Computed values

When RbCsGaF₅ (Pmmm) is calculated with r2SCAN+D4, the formation energy per atom is -3.06 eV atom⁻¹.